Calculated properties

At the DSH level, Ge2STe (Pmn21) shows a calculated energy band gap of 0.76 eV. At the r²SCAN+SOC level, Ca2Pd2Si (Immm, #71) shows a calculated energy band gap of 0.00 eV. According to PBE0, zinc monoselenide (P42/mnm, #136) has a calculated energy band gap of 3.23 eV. When ZnSe (F-43m) is measured, the band gap is 2.8 eV (bulk). According to r2SCAN, t-hafnium(IV) oxide has a calculated energy band gap of 5.26 eV. Measurements on HfO2 (amorphous) find a band gap of 5.7 eV (electron energy loss spectroscopy). At the TASK level, Cu2TlAlS4 (I-4) shows a calculated energy band gap of 0.61 eV. According to DD-r²SCANH, BeZnSeTe (Pmm2, #25) (ε = +1.5% along [001], all other strain components zero) has a calculated energy band gap of 2.60 eV. According to r²SCAN0, C2INO (P-1, #2) (at 2 GPa) has a calculated energy band gap of 3.65 eV. According to HSE06, ZrSn2C3 (Imm2) has a calculated energy band gap of 1.86 eV. According to PBEsol, MgCdSi2P4 (I-4, #82) has a calculated energy band gap of 1.33 eV. At the HSE12 level, Ag2HgGeSe3Te (Cm, #8) (at 2 GPa) shows a calculated energy band gap of 0.80 eV. According to SCAN0, zinc blende indium mononitride (-0.8% biaxial strain parallel to (001)) has a calculated energy band gap of 1.42 eV. In the lab, unstrained InN (zincblende, F-43m) shows a band gap of 0.61 eV (direct). According to SCAN0, Lu4N2S2Se (C2/m) has a calculated energy band gap of 3.26 eV.